At the HSE06 on r²SCAN geometries level, an O atom (bonded to 1 In, 1 Ga and 2 Zn; 3.34 Å from the defect) at an O vacancy (charge +2; the missing O was bonded to 1 Ga and 2 Zn; nearest metals Zn at 2.3 Å, Zn at 3.0 Å, Ga at 3.4 Å, Zn at 3.5 Å and Ga at 3.6 Å) in amorphous form of InGaZnO4 (remark: such values missed their lab check; a learned potential made the glass; includes a lasting rearrangement of the glass) shows a C_Q (e²qQ/h) of ¹⁷O of -2.57 MHz.